r2SCAN+rVV10 on rescaled rev-vdW-DF2 geometries gives substitutional Sc at the Si site 2.1 Å below the Ru/Si-terminated CsCl-type RuSi(110) surface (remark: the same calculation in rev-vdW-DF2 missed its lab check on pure metals) an energy to replace one silicon atom with scandium using the elemental solids as reservoirs of -0.71 eV and a solute segregation energy (zero at the corresponding site 4.2 Å deep, negative where this site is more stable) of 0.08 eV. r2SCAN+rVV10 predicts that the band of the skeletal bend at C bonded to three C and Ru (2 modes per cell) at the reacting site before the step O-Ru(EtCp)* + N2H4 → O-Ru(NHNH2)* + EtCpH (earlier: Ru(EtCp)(dmpd) binds at O-H and loses dmpd as Hdmpd; dmpd = 2,4-dimethylpentadienyl) on α-cristobalite SiO$_{2}$(101) with a single-silanol density of 4.9 nm⁻² (simulation cell of 1.6 nm²) (remark: not checked against measurements) has an IR intensity per cell with the field normal to the surface of 2.1 km/mol. r2SCAN on HSE06 geometries predicts that manganese incorporated on the silicon sublattice in orthorhombic N2 O1 Si2 (space group Cmc2$_{1}$) (charge -1, spin 2, about C1 symmetry, nucleus: Si with 1 O at 1.63 Å and 3 N at 1.68 to 1.73 Å, 2.96 Å from the atom with the most spin) has a spin density integrated over the atom's Voronoi cell of 0.011 electrons. PBEsol on r2SCAN+rVV10 geometries predicts that a slab model of the orthorhombic Pca21 HfO$_{2}$ (111) surface (free-standing, 6 cation layers) (polar axis c, with 1 × (OH⁻ added on the positive face and H⁺ added on the negative face), doped with 1 Al for Hf and 1 interstitial H per 45 Å² cell, dopants in the middle layers) (remark: not checked against measurements; sensitive to the arrangement of H; its sign can depend on which middle layer the dopants took) has an E$_{vac}$ offset change vs. undoped film (P+ face minus P− face) of -0.21 eV. PBE0-D3(BJ)/SMD//B3LYP-D4 predicts that the NH$_{2}$OH + GeH$_{2}$(SiH$_{3}$)$_{2}$ reaction yielding GeH(ONH$_{2}$)(SiH$_{3}$)$_{2}$ + H$_{2}$ in water (non-ionized species at 1 mol·L⁻¹ in pure water, solvent not modeled explicitly) (remark: checked against only a few measurements) has a reaction free energy at 25 °C of 22.5 kJ/mol. r2SCAN+rVV10 gives a short-circuited capacitor of tetragonal P4mm PbZr$_{0.5}$Ti$_{0.5}$O$_{3}$(001) with TiC(001) electrodes (17 cation planes thick, ending in (Zr,Ti)O2, ordered alloy, rock-salt TiC strained to fit the film, abrupt single-domain model, planes counted from the interface that the polarization points away from) (remark: not checked against measurements; the electrode is strained by up to 7.7%) a DOS at the Fermi level in cation layer 1 of 0.0059 per eV per cation, a DOS at the Fermi level in cation layer 2 of 0.00010 per eV per cation, a DOS at the Fermi level in cation layer 3 of 7.8e-05 per eV per cation, a DOS at the Fermi level in cation layer 4 of 3.7e-06 per eV per cation, a DOS at the Fermi level in cation layer 5 of 1.9e-06 per eV per cation and a DOS at the Fermi level in cation layer 6 of 1e-07 per eV per cation. r2SCAN with semicore states predicts that an O atom (bonded to 1 Ga and 3 Zn at 1.87 to 2.09 Å) in a-GaZnO (Ga:Zn = 1:5) (melt-quench model no. 6, without defects) (remark: such values missed their lab check; a learned potential made the glass; the sign means little, as η is near 1) has an oxygen-17 quadrupolar coupling C_Q of -3.15 MHz. r²SCAN gives an O atom (bonded to 3 In and 1 Zn; 2.97 Å from the defect) at an O vacancy with one H 4.2 Å away (charge +1; as H on metal; the missing O was bonded to 3 In and 1 Zn; the metals nearest to the vacant site are In at 2.0 Å, In at 2.3 Å, In at 2.5 Å, Zn at 2.6 Å and Zn at 2.6 Å) in amorphous In-Zn oxide (In:Zn = 1:1) (remark: not checked against measurements; a learned potential made the glass; without the cell's charged background, about 0.2 eV higher per unit of positive charge; with the core hole its sign may differ) an initial-state O 1s core-level binding energy shift relative to the O average in the defect-free film of -0.22 eV and an initial-state O 1s core-level binding energy shift relative to the same atom in the defect-free structure of -0.22 eV. CCSD(T)//ωB97X-D3(BJ) predicts that the exchange reaction HfI$_{4}$(g) + BCl$_{3}$(g) → HfClI$_{3}$(g) + BCl$_{2}$I(g) (remark: not checked against measurements) has a ΔH$_{r}$(T = 298 K) of 13.6 kJ/mol. r2SCAN+rVV10 predicts that a bilayer of SnSSe (S-Sn-Se from the bottom) in AbC AcB stacking (sites lettered from the bottom, anions in capitals) has a distance from the top atomic plane of the lower layer to the bottom atomic plane of the upper layer of 3.113 angstrom, an interlayer shear mode frequency in the rigid-layer approximation of 16.3 cm^-1 and a wavenumber of the rigid-layer breathing mode of 28.8 cm^-1. r²SCAN gives substitutional Zr replacing Hf at the monoclinic HfO$_{2}$ (011) twin boundary (Hf site at 1.6 Å from the boundary plane, net charge 0, 1 solute/1.13 nm²) (remark: not checked against measurements) a solute binding energy relative to a substitutional site in bulk HfO$_{2}$, negative if bound of -0.07 eV. r²SCAN predicts that N on O's site near the interface of amorphous Al2O3 on amorphous InGa3Zn2O8 (5.2 Å into the amorphous Al2O3 from interface 1, at a site bonded to 4 Al) (remark: one site in one model; one charge is only metastable; includes a wider rearrangement of the stack; not converged with the cell's size; the same calculation in HSE06 missed its lab check) has a thermodynamic transition level ε(+5/+4) relative to the valence band maximum of amorphous InGa$_{3}$Zn$_{2}$O$_{8}$ of 0.17 eV and a thermodynamic transition level ε(+5/+3) relative to the valence band maximum of amorphous InGa$_{3}$Zn$_{2}$O$_{8}$ of 0.26 eV. r2SCAN on HSE06 geometries predicts that iridium incorporated on the zirconium sublattice in monoclinic ZrO$_{2}$ (space group P2$_{1}$/c) (charge -2, spin 1/2, about C1 symmetry, nucleus: Zr with 7 O at 2.05 to 2.34 Å, 3.63 Å from the atom with the most spin) (remark: this charge is never the stable one) has a spin density integrated over the atom's Voronoi cell of 0.008 electrons. a collision-limit estimate on PBE0-D3(BJ) gives the gas-phase reaction Mn(C5Me5)2 → Mn(C5Me5) + C5Me5 (remark: not checked against measurements; the functionals disagree widely) a maximum possible log10 k∞ at 200 °C, k∞ in s⁻¹ of -7.7, a maximum possible log10 k∞ at 300 °C, k∞ in s⁻¹ of -2.6 and a maximum possible log10 k∞ at 400 °C, k∞ in s⁻¹ of 0.9. r2SCAN on HSE06 geometries predicts that the complex formed by yttrium incorporated on the lanthanum sublattice and interstitial oxygen in hexagonal La$_{2}$O$_{3}$ (charge -1, spin 1/2, about Cs symmetry, nucleus: La with 8 O at 2.37 to 3.21 Å, 2.39 Å from the atom with the most spin, mean of 2 alike) (remark: this charge is never the stable one) has a spin density integrated over the atom's Voronoi cell of -0.009 electrons. HSE06 predicts that a nickel interstitial defect in α-Al$_{2}$O$_{3}$ (spin-polarized, total moment 2 μB at charge state +2 and 1 μB at charge state +1) has a (2+/+) CTL above the VBM of 4.48 eV and a (2+/+) CTL below the CBM of 3.63 eV. HSE06 ΔSCF on r2SCAN+rVV10 geometries predicts that an F atom (bonded to Si of the surface; F-surface Si 1.57 Å) of reacted MoF6 (split into F3Mo (on N) and 3 × F (on Si)) on beta-Si$_{3}$N$_{4}$ (0001) (clean surface) (adsorption density 0.67 nm⁻²) (remark: its lab check passed, but had no case like this; the surface is metastable, as it has a lower form; other products may be lower) has a F 1s BE (vs. E$_{vac}$ of the adsorbate-free surface, one-point calibration to experiment) of 691.58 eV. r2SCAN+rVV10 predicts that the band of the antisymmetric C-H stretch of CH3 bonded to N (the 3rd highest in wavenumber of 3 such; 3 modes per cell) at the reacting site after the step Hf(NMe2)4 → Hf(NMe2)3* + NMe2* on Ir(111) (clean) (simulation cell of 1.0 nm²) (remark: such values missed their lab check in r2SCAN+rVV10; the product may have lower forms) has a harmonic frequency ω of the band's lowest-frequency mode of 2947 cm^-1 and an upper end of the band's harmonic frequency range of 2981 cm^-1. r2SCAN+rVV10 predicts that the band of the O-H stretch of OH bonded to three Ti (one mode per cell) at the reacting site before the step O-H* + SiMe3(NMe2) → O-SiMe3* + HNMe2 on TiN(111) with a full layer of O on the sites of the next N layer and H on one O in three (simulation cell of 0.9 nm²) (remark: not checked against measurements; an idealized termination) has an IR intensity per cell with the field normal to the surface of 44 km/mol. harmonic transition-state theory on rev-vdW-DF2 predicts that the reaction NiCp(NO)* → Ni(cyclo[CCHCHCHCH])(NO)* + H* on Al/Ni-terminated NiAl(110) precovered with 10.7 H per nm² (A = 0.94 nm²) (remark: this method missed its lab check on clean surfaces' barriers; the barrier may be too high, as the path starts above the reactants' lowest state; the layer rearranges into a higher form than its reference, and a lower one may exist; may be too fast, as any rise to the separated fragments isn't counted) has a log10 of the unblocked reaction probability per gas-surface encounter at 300 °C (no blocking by the layer) of -7.7. r2SCAN+rVV10 predicts that a superlattice of alternating (110) layers of perovskite BaTiO$_{3}$ and CaTiO$_{3}$ (alternating 1 and 1 cation layers, stress-free, Amm2 symmetry) (remark: not checked against measurements; functionals give different forms of the perovskite cell) has a largest deviation of O from its ideal lattice site of 0.26 angstrom. HSE06 predicts that interstitial H near the SiO$_{2}$/Si$_{0.75}$Ge$_{0.25}$(110) interface, with the Si$_{0.75}$Ge$_{0.25}$ strained to Si (0.2 Å deep in Si$_{0.75}$Ge$_{0.25}$ from interface 1, bonded to 1 Si in the +1 charge state and to 1 Si in the -1 state) (remark: one site in one model; its rebonding leaves an atom further out short of a bond; its depth differs with its charge; this method missed its lab check; includes rebonding) has a configuration coordinate displacement ΔQ for the +1/-1 transition of 14.1 amu^½ Å. rev-vdW-DF2 predicts that AlCl3 adspecies on the Al termination of Ni2Al3(10-11) has a shortest Al-Al bond length at the adsorbate/surface interface of 2.52 angstrom, a minimum bond length from adsorbed-species chlorine to surface aluminum of 2.38 angstrom and a maximum Al-Cl bond length within the adsorbate of 2.35 angstrom. optB88-vdW//rev-vdW-DF2 gives the reaction Mo(CH2CHCH2)Cp(CO)2* → Mo(CH2CHCH2)(CO)2* + (Cp)* on Mo(321) precovered with 1.8 (Cp) per nm² (1.67 nm² cell) (remark: the same calculation in rev-vdW-DF2 missed its lab check on clean surfaces' barriers; an adsorbate's ring lies on the surface, and has nearly left its metal; it may split as it lands; the barrier may be far too high, as the path may not begin at the reactant's lowest pose; a lower path, on which other bonds change too, may exist; only an estimate, as no saddle converged) a reaction barrier measured from the adsorbed reactant of 4.69 eV.